Computed values

| crystal | symmetry | system | functional | remark | result |
|---|---|---|---|---|---|
| magnesium oxide | Fm-3m | Ti at the Mg position (Ti_Mg), charge +1, spin 1/2, about D4h symmetry | PBEsol on HSE06 geometries | - | net spin on all the Mg atoms 0.02 electrons; net spin on all the O atoms 0.12 electrons; net spin on all the Ti atoms 0.85 electrons |
| 4H-silicon carbide | - | defect pair of Ti at the Si position and F at the C position (Ti_Si–F_C), 4H polytype, charge +1, on the C site with 4 Si at 1.88 to 1.90 Å and the Si site with 4 C at 1.88 to 1.89 Å, atom: Ti with 3 C at 1.98 to 2.20 Å and 1 F at 2.14 Å, part of the defect | PBEsol ΔSCF on r2SCAN geometries | such values missed their lab check, which had only other elements | core-level Ti 2p binding-energy shift (relative to Ti on Si's site at charge 0) 0.24 eV |
| β-Si3N4(0001) with 6.0 NH2 and 6.0 NH per nm² | - | band of the antisymmetric Si-N stretch of NH bonded to two Si (2 modes per cell) at the reacting site before the step N-H* + MoF6 → N-MoF5* + HF, 1.5 nm² cell | rev-vdW-DF2 | other bonds also changed, which the equation doesn't show | mean length of the stretching bonds 1.718 Å |
| amorphous In-Zn oxide (In:Zn = 2:1) | - | In atom (with a share of the trapped electrons; neighbours O at 2.14, 2.16, 2.21 and 2.26 Å; nearest metal In at 3.22 Å; 2.03 Å from the defect) at an O vacancy with one H 4.4 Å away (charge -1; as H on metal; the missing O was bonded to 2 In and 2 Zn; the metals nearest to the vacant site are In at 1.8 Å, In at 2.0 Å, Zn at 2.2 Å, Zn at 3.2 Å and In at 3.5 Å) | r2SCAN | a learned potential made the glass; the structure isn't a minimum in HSE06; it may ionize in a larger cell; metals trap two of the electrons, and in HSE06 such forms are almost never as stable as charge +1 | gain of s electrons in the atom's sphere (relative to the same atom without the defect) 0.09 |
| molybdenum monocarbide | P-6m2 | Fe diffusion via vacancies, occupying the Mo lattice site, associated with a missing Mo atom | PBEsol on r2SCAN geometries | - | magnetic moment of Fe (in the lowest state) 0 μB |
| a-InGaZnO (In:Ga:Zn = 2:1:3) | - | O atom (bonded to 1 In, 2 Ga and 1 Zn at 1.87 to 2.57 Å), no defects, quench #6 | r2SCAN | such values missed their lab check; a learned potential made the glass | quadrupole coupling C_Q of ¹⁷O 3.25 MHz; field-gradient asymmetry η 0.81 |
| gas-phase dissociative ionization e⁻ + LaCl2(OEt) → LaCl2⁺ + OEt + 2 e⁻ | - | - | ωB97M-V//ωB97X-D3(BJ) | not checked against measurements; a structure keeps a stray imaginary mode | thermochemical threshold energy at 0 K 10.87 eV |
| Si(100)-(2×1), with one H on each dimer atom | - | etch step Br2(g) → Br (on a further Si) + Br (on a further Si), with the surface's Si-Si parted, and Si-H formed (the first reaction of Br2 near the Si-Si back bond of (*Si)SiBr3; once the site has reacted with 2 HBr), 1.18 nm² cell | HSE06-D3(BJ)//r2SCAN+rVV10 | r2SCAN+rVV10 missed its lab check on barriers; another bond may react more easily; its electronic state is in doubt | activation barrier (from the adsorbed state) 1.23 eV; transition-state energy (relative to the separated reactants) 0.78 eV; reverse barrier 1.60 eV; overall barrier (largest rise from any state to a later one) 1.23 eV |
| AlH₃Cl(ads) → AlH₂Cl(ads) + H(ads) on the Mo(110) surface | - | - | harmonic transition-state theory on r2SCAN+rVV10//rev-vdW-DF2 | the same calculation in rev-vdW-DF2 missed its lab check on barriers; the path may not begin at the reactant's pose; no saddle was found on the path | log10 of the backward rate constant in s⁻¹ (300 °C, per site at unit coverages) 6.7 |
| Si(ads) on the Ru (10-11) facet | - | silicon in the energetically favored site, area density 1.5 nm⁻² | RPBE on rescaled rev-vdW-DF2 geometries | the same calculation in rev-vdW-DF2 missed its lab check on pure metals | adsorption energy (Si taken from solid Si, negative if exothermic) -1.71 eV |
| gallium zinc oxide (amorphous, 1 Ga per 2 Zn) | - | O atom (bonded to 1 Ga and 3 Zn; 2.92 Å from the defect) at an O vacancy (charge 0; the missing O was bonded to 4 Zn; nearest metals Zn at 1.7 Å, Zn at 1.8 Å, Zn at 2.0 Å, Zn at 3.1 Å and Zn at 3.3 Å) | LAK on r2SCAN geometries | such values missed their lab check; a learned potential made the glass | quadrupole coupling C_Q of ¹⁷O 3.38 MHz |
| aminated m-HfO₂(001) with 3.8 bridging NH₂/nm² and 3.8 bridging OH/nm² | - | F atom (bonded to N of the surface) of reacted F2 (split into F (on N) and F (on Hf)), adsorbate coverage of 0.95 per nm² | r2SCAN ΔSCF on r2SCAN+rVV10 geometries | not checked against measurements; the surface is metastable, as it has a lower form; other products may be lower; less sure, as electrons probably drifted into a level that the hole pulls down | core-level F 1s binding-energy shift (relative to F bonded to F in gaseous F2) -5.32 eV; final-state (screening) part of the F 1s shift (relative to F bonded to F in gaseous F2) -3.09 eV |
| a-InGaZnO (In:Ga:Zn = 3:2:1) | - | In atom (bonded to 5 O; 3.42 Å from the defect) at an O vacancy (charge +2; the missing O was bonded to 1 In and 2 Ga; nearest metals Ga at 1.7 Å, In at 2.4 Å, Ga at 2.9 Å, Ga at 3.0 Å and In at 3.4 Å) | r2SCAN | such values missed their lab check, which had only other elements; a learned potential made the glass; includes a lasting rearrangement of the glass | quadrupole coupling C_Q of ¹¹⁵In -75 MHz; field-gradient asymmetry η 0.73 |
| silica | P4₂/mnm | rutile structure, uniaxial tensile stress along [110] | RPBE | past the first instability in r2SCAN | true tensile stress (at 5% tensile strain) 17.0 GPa; true tensile stress (at 7.5% tensile strain) 21.3 GPa; true tensile stress (at 10% tensile strain) 23.7 GPa; true tensile stress (at 11.2% tensile strain) 24.5 GPa; true tensile stress (at 12.5% tensile strain) 24.8 GPa; true tensile stress (at 15% tensile strain) 24.5 GPa |
| wurtzite zinc oxide | P6₃mc | defect pair of Cu at the Zn position and Al at the Zn position (Cu_Zn–Al_Zn), charge state 0, C1 symmetry | HSE06 at r2SCAN's lattice | the structure may be metastable in r2SCAN | mean distance from Al to 4 O neighbours (for the defect's Al) 1.784 Å |
| bare m-ZrO₂(-111) surface | - | Cl atom (in Cl5W; bonded to W, and to Zr of the surface; one of 2 alike) of reacted WCl6 (split into Cl5W (on O and Zr) and Cl (on Zr)), adsorbate coverage of 0.75 per nm² | HSE06 ΔSCF on r2SCAN+rVV10 geometries | its lab check passed, but had no case like this; other products may be lower; less sure, as electrons probably drifted into a level that the hole pulls down | core-level Cl 2p3/2 binding energy (from the vacuum level of the adsorbate-free surface, calibrated to one measured line) 204.52 eV |
| amorphous In-Ga-Zn oxide (In:Ga:Zn = 1:3:6) | - | O atom (bonded to 2 In and 1 Ga; 3.53 Å from the defect) at an O vacancy (charge 0; the missing O was bonded to 2 Ga and 1 Zn; nearest metals Ga at 1.0 Å, Ga at 2.0 Å, Zn at 2.4 Å, Zn at 3.1 Å and Zn at 3.6 Å) | HSE06 on r2SCAN geometries | such values missed their lab check; a learned potential made the glass | quadrupole coupling C_Q of ¹⁷O 3.22 MHz |
| alpha-alumina | - | Ag interstitial defect (Agᵢ), charge 0, spin 1/2, about C3 symmetry, nucleus: O with 4 Al at 1.80 to 2.00 Å, 4.42 Å from the atom with the most spin, mean of 3 alike | PBEsol on HSE06 geometries | this charge is never the stable one | isotropic ¹⁷O hyperfine coupling a -14.3 MHz; axial ¹⁷O hyperfine coupling b (A∥ = a + 2b) -0.70 MHz; quadrupole coupling eQVzz/h of ¹⁷O -2.18 MHz; net spin on the atom (in its Voronoi cell) 0.006 electrons |
| gas-phase dissociative ionization e⁻ + SbMe2(tBu) → SbMe(tBu)⁺ + CH3 + 2 e⁻ | - | - | r2SCAN-D4//ωB97X-D3(BJ) | not checked against measurements | thermochemical threshold energy at 0 K 9.50 eV |
| adsorbate-free Cu(100) surface | - | ordered monolayer of the thiol C6HF5S (R-SH → RS* + ½ H2, R = pentafluorophenyl), Γ = 3.16 molecules nm⁻², 2/cell | rev-vdW-DF2 | not checked against measurements | work function of the uncoated surface 4.80 eV |
| wet-chemical oxidation of the Si-Ge bond in SiGe (Si(GeH₃)₂(OH)-GeH₃ cluster) by F⁻-containing aqueous H₂O₂ | - | 3 additional explicit water molecules, 1 M preassociated etchant, stepwise oxidation | B3LYP-D4/C-PCM | this method missed its lab check; ωB97M-V's barriers for Ge and SiGe are far above those from measured etch rates | Gibbs energy rise at 25 °C (between the two points that set ωB97M-V's barrier) 75.1 kJ/mol |
| a-InGaZnO (In:Ga:Zn = 4:1:1) | - | Zn atom (bonded to 4 O; 3.59 Å from the defect) at an O vacancy holding one H (charge -1; as H on metal; the missing O was bonded to 2 In, 1 Ga and 1 Zn; nearest metals Zn at 2.0 Å, In at 2.2 Å, In at 2.3 Å, Ga at 2.5 Å and Ga at 3.3 Å) | r2SCAN | not checked against measurements; a learned potential made the glass; it may ionize in a larger cell; metals trap two of the electrons, and in HSE06 such forms are almost never as stable as charge +1; without the cell's charged background, about 0.2 eV higher per unit of positive charge; with the core hole its sign may differ | initial-state Zn 1s binding-energy shift (relative to its element's mean in the defect-free film) 0.13 eV; initial-state Zn 1s binding-energy shift (relative to the same atom without the defect) -0.10 eV |
| Co | Fm-3m | Ru-O pair (Ru on Co's site and interstitial O), 108-site supercell, 2.03 Å apart, sharing 4 host neighbours, O beside 5 Co | r2SCAN | - | shortest O-Co distance 1.88 Å |
| Al in place of Hf paired with a vacancy of O at the head-to-tail 90° domain wall on (011) in polar orthorhombic (Pca21) HfO2 | - | a twin that exchanges b and c, by the operation (a,c,b), charge +1, defect at (0.5, 0, 0.5) and (0.25, -0.25, 0.75) of the non-polar parent's cell, 3-fold O site, one defect per 74 Å² of wall, wall moving with oxygen staying in its cation tetrahedron | HSE06 on r2SCAN+rVV10 geometries | not checked against measurements; the periodic cell distorts the wall's potential step; the wall slides freely from some places; only estimated from the clean wall's barrier; uncorrected for its images' field, which can attract the wall | highest overall climb for the wall to pass the defect (easier direction) 0.479 eV; highest overall climb for the wall to pass the defect (harder direction) 1.406 eV |